First-principles data

formula & system & method & remark & result \\
\hline
HF-mediated In–As bond scission in the InAs model cluster In(OH)2(H2O)-AsH2 in water & 6 further explicit waters, etchant at 1 mol/L, a path on which the metal first binds the new group & ωB97M-V/SMD//B3LYP-D4 & this method missed its lab check; the metal has fewer neighbors than in many solids, so may react far more easily than its film; the metal may hold too few waters; ωB97M-V's barriers on metals are below measured ones & effective activation Gibbs energy at 25 °C (maximum rise above the lowest preceding minimum, reactants and off-path minima included) 92.3 kJ/mol; log10 of the Eyring rate constant per bond (s⁻¹) at 25 °C and 1 M etchant -3.4 \\
the aqueous cleavage of the Si-N bond of SiF3-NHSiH3 (a cluster model of silicon nitride) by HF2⁻ & 2 further explicit waters, etchant at 1 mol/L, associative path & PBE0-D3(BJ)/SMD//B3LYP-D4 & this method missed its lab check; a deeper minimum may come first, from which it would be higher; ωB97M-V's Si-N barriers are far below those from measured etch rates & largest free energy barrier at 25 °C measured from the reactants or any preceding minimum 28.7 kJ/mol; log10 of the Eyring rate constant per bond (s⁻¹) at 25 °C and 1 M etchant 7.8 \\
the aqueous cleavage of the Si-O bond of Si(OH)2F-OSiH3 (a cluster model of SiO2) by HF2⁻ & 6 further explicit waters, etchant at 1 mol/L, associative path & ωB97M-V/C-PCM//B3LYP-D4 & this method missed its lab check & largest free energy barrier at 25 °C measured from the reactants or any preceding minimum 42.9 kJ/mol; log10 of the Eyring rate constant per bond (s⁻¹) at 25 °C and 1 M etchant 5.3 \\
Zn-O cleavage step in wet etching of In, Ga, Zn or Sn oxide (e.g. IGZO or ITO) with aqueous HF (cluster model Zn(OH)(H2O)2-OSn(OH)3) & 3 further explicit waters, etchant at 1 mol/L, a path on which the metal first binds the new group & ωB97M-V/C-PCM//B3LYP-D4 & this method missed its lab check; the metal has fewer neighbors than in many solids, so may react far more easily than its film; the metal may hold too few waters; ωB97M-V's barriers on metals are below measured ones; forms with a further bridge, which can be much lower, were left out & largest free energy barrier at 25 °C measured from the reactants or any preceding minimum 35.6 kJ/mol; log10 of the Eyring rate constant per bond (s⁻¹) at 25 °C and 1 M etchant 6.6 \\